{"compound": "rhombohedral Ca2Au3P", "space_group": "#166", "method": "PET-OMat-S (machine-learned potential)", "polycrystalline shear modulus in the Voigt-Reuss-Hill approximation [GPa]": 17.12, "Young's modulus E in the Hill approximation [GPa]": 47.98, "elastic stiffness constant C11 [GPa]": 110.8, "elastic stiffness constant C12 [GPa]": 74.43, "elastic stiffness constant C13 [GPa]": 58.94, "elastic stiffness constant C33 [GPa]": 120.7}
{"compound": "tetragonal Pt4NiHg", "space_group": "#123", "method": "MACE-MPA-0 (machine-learned potential)", "polycrystalline shear modulus in the Voigt-Reuss-Hill approximation [GPa]": 49.77, "Young's modulus E in the Hill approximation [GPa]": 138.1, "elastic stiffness constant C11 [GPa]": 285.1, "elastic stiffness constant C12 [GPa]": 141.5, "elastic stiffness constant C13 [GPa]": 183.4, "elastic stiffness constant C33 [GPa]": 246.7}
{"compound": "tetragonal SrCd4Mg", "space_group": "#123", "method": "MACE-MPA-0 (machine-learned potential)", "polycrystalline shear modulus in the Voigt-Reuss-Hill approximation [GPa]": 10.18, "Young's modulus E in the Hill approximation [GPa]": 27.38, "elastic stiffness constant C11 [GPa]": 31.79, "elastic stiffness constant C12 [GPa]": 25.27, "elastic stiffness constant C13 [GPa]": 27.18, "elastic stiffness constant C33 [GPa]": 50.64}
{"compound": "tetragonal Rh4Co2In2BC", "space_group": "#139", "method": "PET-OMat-S (machine-learned potential)", "polycrystalline shear modulus in the Voigt-Reuss-Hill approximation [GPa]": 83.53, "Young's modulus E in the Hill approximation [GPa]": 218.7, "elastic stiffness constant C11 [GPa]": 302.0, "elastic stiffness constant C12 [GPa]": 173.1, "elastic stiffness constant C13 [GPa]": 118.6, "elastic stiffness constant C33 [GPa]": 299.0}
{"compound": "trigonal BaVSbO6", "space_group": "#149", "method": "PET-OMAD-S (machine-learned potential)", "polycrystalline shear modulus in the Voigt-Reuss-Hill approximation [GPa]": 36.54, "Young's modulus E in the Hill approximation [GPa]": 96.59, "elastic stiffness constant C11 [GPa]": 196.8, "elastic stiffness constant C12 [GPa]": 104.4, "elastic stiffness constant C13 [GPa]": 49.91, "elastic stiffness constant C33 [GPa]": 94.45}
{"compound": "rhombohedral C4Cl3CoO4Ge", "space_group": "#146", "system": "with the lattice vectors of C4Cl3CoO4Si", "method": "PET-OMAD-S+D3(BJ) (machine-learned potential)", "polycrystalline shear modulus in the Voigt-Reuss-Hill approximation [GPa]": 3.79, "Young's modulus E in the Hill approximation [GPa]": 9.97, "elastic stiffness constant C11 [GPa]": 14.14, "elastic stiffness constant C12 [GPa]": 8.79, "elastic stiffness constant C13 [GPa]": 2.82, "elastic stiffness constant C33 [GPa]": 24.01}
{"compound": "trigonal Ba2PbS3", "space_group": "#164", "method": "PBEsol+D3(BJ)", "polycrystalline shear modulus in the Voigt-Reuss-Hill approximation [GPa]": 28.97, "Young's modulus E in the Hill approximation [GPa]": 74.56, "elastic stiffness constant C11 [GPa]": 94.67, "elastic stiffness constant C12 [GPa]": 31.34, "elastic stiffness constant C13 [GPa]": 47.88}
{"compound": "Li2S", "space_group": "P63/mmc", "method": "DFT (PBEsol)", "polycrystalline shear modulus in the Voigt-Reuss-Hill approximation [GPa]": 24.93, "Young's modulus E in the Hill approximation [GPa]": 62.09, "energy relative to the Fm-3m phase [meV/atom]": 177.2, "ν (Hill average)": 0.245, "polycrystalline longitudinal sound velocity [km/s]": 6.669}
{"compound": "tetragonal CdMnSn", "space_group": "#129", "method": "MACE-MPA-0 (machine-learned potential)", "remark": "not the ground state", "polycrystalline shear modulus in the Voigt-Reuss-Hill approximation [GPa]": 18.81, "Young's modulus E in the Hill approximation [GPa]": 50.16, "elastic stiffness constant C11 [GPa]": 77.80, "elastic stiffness constant C12 [GPa]": 28.13, "elastic stiffness constant C13 [GPa]": 35.40, "elastic stiffness constant C33 [GPa]": 105.6}
{"compound": "cubic Ba6ZrO8", "space_group": "#225", "method": "r2SCAN meta-GGA", "polycrystalline shear modulus in the Voigt-Reuss-Hill approximation [GPa]": 41.81, "Young's modulus E in the Hill approximation [GPa]": 106.9, "elastic stiffness constant C11 [GPa]": 138.5, "elastic stiffness constant C12 [GPa]": 51.24, "elastic stiffness constant C44 [GPa]": 40.64}
{"compound": "LaIrH6", "space_group": "R-3m", "system": "on the lattice of LaCrH6", "method": "DFT (PBEsol)", "polycrystalline shear modulus in the Voigt-Reuss-Hill approximation [GPa]": 48.65, "Young's modulus E in the Hill approximation [GPa]": 120.2, "elastic stiffness constant C11 [GPa]": 158.1, "elastic stiffness constant C12 [GPa]": 41.87, "elastic stiffness constant C13 [GPa]": 42.66, "elastic stiffness constant C33 [GPa]": 117.7}
{"compound": "cubic RbYbBr3", "space_group": "#221", "method": "r2SCAN meta-GGA", "remark": "4f levels left out", "polycrystalline shear modulus in the Voigt-Reuss-Hill approximation [GPa]": 13.78, "Young's modulus E in the Hill approximation [GPa]": 35.04, "elastic stiffness constant C11 [GPa]": 59.21, "elastic stiffness constant C12 [GPa]": 8.81, "elastic stiffness constant C44 [GPa]": 8.97}
{"compound": "orthorhombic V2RuPt", "space_group": "#65", "method": "SevenNet-0 (machine-learned potential)", "polycrystalline shear modulus in the Voigt-Reuss-Hill approximation [GPa]": 45.39, "Young's modulus E in the Hill approximation [GPa]": 128.5, "ν (Hill average)": 0.415, "polycrystalline longitudinal sound velocity [km/s]": 5.160, "transverse acoustic velocity vT in polycrystalline form [km/s]": 1.965, "Debye temperature derived from elastic moduli [K]": 275.0}
{"compound": "hexagonal SrCaPt6In4", "space_group": "#191", "method": "HSE06 hybrid DFT", "polycrystalline shear modulus in the Voigt-Reuss-Hill approximation [GPa]": 58.62, "Young's modulus E in the Hill approximation [GPa]": 151.1, "elastic stiffness constant C11 [GPa]": 181.0, "elastic stiffness constant C12 [GPa]": 63.25, "elastic stiffness constant C13 [GPa]": 86.73, "elastic stiffness constant C33 [GPa]": 266.9}
{"compound": "orthorhombic Mo3RuIrPt", "space_group": "#38", "method": "PET-OMat-S (machine-learned potential)", "polycrystalline shear modulus in the Voigt-Reuss-Hill approximation [GPa]": 109.7, "Young's modulus E in the Hill approximation [GPa]": 288.3, "ν (Hill average)": 0.314, "polycrystalline longitudinal sound velocity [km/s]": 5.321, "transverse acoustic velocity vT in polycrystalline form [km/s]": 2.773, "Debye temperature derived from elastic moduli [K]": 374.1}
{"compound": "trigonal Cd2Zn4S3Se3", "space_group": "#156", "method": "Stillinger-Weber (force field)", "polycrystalline shear modulus in the Voigt-Reuss-Hill approximation [GPa]": 34.69, "Young's modulus E in the Hill approximation [GPa]": 89.69, "elastic stiffness constant C11 [GPa]": 115.5, "elastic stiffness constant C12 [GPa]": 50.74, "elastic stiffness constant C13 [GPa]": 46.35, "elastic stiffness constant C33 [GPa]": 131.9}
{"compound": "K2AgAuO2", "space_group": "C2/m", "method": "DFT (PBEsol)", "polycrystalline shear modulus in the Voigt-Reuss-Hill approximation [GPa]": 6.90, "Young's modulus E in the Hill approximation [GPa]": 18.01, "ν (Hill average)": 0.305, "polycrystalline longitudinal sound velocity [km/s]": 2.347, "transverse acoustic velocity vT in polycrystalline form [km/s]": 1.243}
{"compound": "rhombohedral Pb7STe6", "space_group": "#166", "method": "PET-OMAD-S (machine-learned potential)", "polycrystalline shear modulus in the Voigt-Reuss-Hill approximation [GPa]": 20.58, "Young's modulus E in the Hill approximation [GPa]": 53.25, "elastic stiffness constant C11 [GPa]": 70.57, "elastic stiffness constant C12 [GPa]": 23.10, "elastic stiffness constant C13 [GPa]": 36.62, "elastic stiffness constant C33 [GPa]": 53.50}
{"compound": "tetragonal Ti7Mo", "space_group": "#123", "method": "SevenNet-0 (machine-learned potential)", "remark": "doubtful: it relaxed to a cell whose proportions differ from the given one's by over 8%", "polycrystalline shear modulus in the Voigt-Reuss-Hill approximation [GPa]": 18.23, "Young's modulus E in the Hill approximation [GPa]": 52.02, "elastic stiffness constant C11 [GPa]": 146.1, "elastic stiffness constant C12 [GPa]": 112.3, "elastic stiffness constant C13 [GPa]": 108.7, "elastic stiffness constant C33 [GPa]": 122.4}
{"compound": "orthorhombic Sc2TaNbO8", "space_group": "#30", "method": "MACE-MPA-0 (machine-learned potential)", "polycrystalline shear modulus in the Voigt-Reuss-Hill approximation [GPa]": 94.80, "Young's modulus E in the Hill approximation [GPa]": 243.0, "ν (Hill average)": 0.282, "polycrystalline longitudinal sound velocity [km/s]": 7.384, "transverse acoustic velocity vT in polycrystalline form [km/s]": 4.070, "Debye temperature derived from elastic moduli [K]": 591.6}
{"compound": "IrIn4", "space_group": "Im-3m", "method": "PET-OMat-S (machine-learned potential)", "polycrystalline shear modulus in the Voigt-Reuss-Hill approximation [GPa]": 29.79, "Young's modulus E in the Hill approximation [GPa]": 77.57, "elastic stiffness constant C11 [GPa]": 103.3, "elastic stiffness constant C12 [GPa]": 46.34, "elastic stiffness constant C44 [GPa]": 30.70, "ν (Hill average)": 0.302}
{"compound": "rhombohedral LiAuF2", "space_group": "#166", "method": "SevenNet-0 (machine-learned potential)", "polycrystalline shear modulus in the Voigt-Reuss-Hill approximation [GPa]": 20.86, "Young's modulus E in the Hill approximation [GPa]": 56.01, "elastic stiffness constant C11 [GPa]": 73.88, "elastic stiffness constant C12 [GPa]": 28.28, "elastic stiffness constant C13 [GPa]": 48.54, "elastic stiffness constant C33 [GPa]": 210.2}
{"compound": "tetragonal V3Fe4", "space_group": "#139", "method": "MACE-MPA-0 (machine-learned potential)", "polycrystalline shear modulus in the Voigt-Reuss-Hill approximation [GPa]": 81.44, "Young's modulus E in the Hill approximation [GPa]": 211.2, "elastic stiffness constant C11 [GPa]": 250.5, "elastic stiffness constant C12 [GPa]": 134.5, "elastic stiffness constant C13 [GPa]": 126.5, "elastic stiffness constant C33 [GPa]": 282.9}
{"compound": "trigonal Ac2SiCl2", "space_group": "#164", "method": "SevenNet-0+D3(BJ) (machine-learned potential)", "polycrystalline shear modulus in the Voigt-Reuss-Hill approximation [GPa]": 16.53, "Young's modulus E in the Hill approximation [GPa]": 44.60, "elastic stiffness constant C11 [GPa]": 63.08, "elastic stiffness constant C12 [GPa]": 42.93, "elastic stiffness constant C13 [GPa]": 38.88, "elastic stiffness constant C33 [GPa]": 75.70}